Simulation summary

At the r2SCAN with HSE06 band edges level, N_Al in Al7BN8 in Cm, #8 (4b site (0.26, 0.25, 0.51)) (remark: further charges may be stable) shows a spectral width of the emission at T = 300 K (e⁻ capture, initial q = +1) of 0.70 eV.

According to r2SCAN with HSE06 band edges, Ni_Sb in silver hexafluoroantimonate in Ia-3, #206 (remark: further charges may be stable) has a 300 K emission peak width (FWHM) for capture of a VBM hole by the -2 charge state of 0.60 eV.

According to r2SCAN+rVV10 with HSE06 band edges, Nd_Mg in wurtzite magnesium telluride in P63mc, #186 (remark: further charges may be stable) has a 300 K emission peak width (FWHM) for capture of a VBM hole by the 0 charge state of 0.26 eV.

At the r2SCAN with HSE06 band edges level, v_O in Hf3O8Si in I-42m, #121 (site multiplicity 8, Wyckoff letter i, coordinates 0.2, 0.2, 0.42) shows a 300 K emission peak width (FWHM) for capture of a VBM hole by the -1 charge state of 0.59 eV.

At the r2SCAN with HSE06 band edges level, Cr_Sn in wurtz-kesterite Li2Se4SnZn shows a 300 K emission peak width (FWHM) for capture of a VBM hole by the -1 charge state of 0.37 eV.

According to r2SCAN with HSE06 band edges, Sn_Bi in Bi2O21S6 in P-1, #2 (site multiplicity 2, Wyckoff letter i, coordinates 0.33, 0.41, 0.72) has a spectral width of the emission at T = 300 K (e⁻ capture, initial q = 0) of 0.82 eV.

According to r2SCAN+rVV10 with HSE06 band edges, F_Se in Ge4S3Se in P-1, #2 (remark: further charges may be stable) has a 300 K emission peak width (FWHM) for capture of a VBM hole by the -1 charge state of 0.35 eV.

At the r2SCAN with HSE06 band edges level, v_N in barium nitride hydride in R-3m, #166 (remark: further charges may be stable) shows a 300 K emission peak width (FWHM) for capture of a VBM hole by the +1 charge state of 0.36 eV.